r²SCAN predicts that nickel aluminum sulfide (NiAl₂S₃) (space group No. 36) has a bulk modulus of 98 GPa.